Computed values

monoclinic Mg2Cd5Zn2S9(100) surface (C2) by r²SCAN+rVV10 → specific surface energy 0.66 J m⁻²
hexagonal InAlS3(10-10) surface (P61) by r²SCAN → valence band maximum below the vacuum level 6.44 eV
monoclinic Cu2HgGeSeS3 (Cm), H interstitial (H_i) by the study of a defect (r²SCAN, against HSE06's band edges) → ΔEf of the defect at midgap under optimal growth conditions for its formation 1.34 eV
monoclinic Dy10TiSi9O34 (Cm) by r²SCAN → shear modulus of elasticity 60 GPa, elastic modulus 158 GPa
Hf12InPbGe4C6 (P-6) by r²SCAN → bulk elastic modulus 155 GPa
orthorhombic Li2MgNi2CuAs3 (Amm2) by r²SCAN → shear modulus of elasticity 48 GPa, elastic modulus 123 GPa
orthorhombic BaLaCuTiO6 (Pma2) by r²SCAN+U → E_form -2.87 eV per atom
monoclinic BiAs3O6 (Pc) by HSE → calculated band-gap energy 4.65 eV
cubic RuO2 (ruthenium dioxide) (Pa-3), (111) face by r²SCAN → r2SCAN-calculated adsorption energy E_ads for H2O -1.28 eV, r2SCAN-calculated adsorption energy E_ads for NH3 -1.56 eV, r2SCAN adsorption energy difference (H2O minus NH3) 0.28 eV
BaB5C2N2H3 (Cm) by HSE → magnetic moment per atom 0.00 μ_B/atom
Cu2ZnGeTe4 (I-42m) by r²SCAN+rVV10 → shear modulus of elasticity 26 GPa, elastic modulus 68 GPa
monoclinic Ti2WO7 (P21/m) by r²SCAN+rVV10 → E_form -2.91 eV per atom
tetragonal SmOs2Si2 (I4/mmm) by r²SCAN (remark: 4f levels left out) → calculated band-gap energy 0.00 eV
Hf2ZrTi2Os5Ir5Al5 (C2) by r²SCAN → magnetic moment per atom 0.00 μ_B/atom
trigonal Y4ZrN4F2 (P-3m1) by r²SCAN+rVV10 → bulk elastic modulus 135 GPa
orthorhombic Sr11InSb9 (Iba2) by r²SCAN+rVV10 → bulk elastic modulus 35 GPa